Calculated properties

compound	space group	system	functional	remark	isotropic hyperfine parameter a for ²⁷Al [MHz]	²⁷Al anisotropic hyperfine constant b (A∥ = a + 2b) [MHz]
wurtzite AlN	P63mc	Ca on Al's site next to Ca on Al's site, charge 0, spin 1, about C1 symmetry, nucleus: Al with 4 N at 1.85 to 1.90 Å, 3.45 Å from the atom with the most spin	r2SCAN on HSE06 geometries	the isotropic part lacks core polarization	-14.0	0.27
corundum (alumina)	-	La-F pair (La_Al–F_O), charge 0, spin 1/2, about C1 symmetry, nucleus: Al with 5 O at 1.78 to 2.07 Å, 2.79 Å from the atom with the most spin	DFT-HSE06	this charge is never the stable one; the isotropic part lacks core polarization	61.6	4.97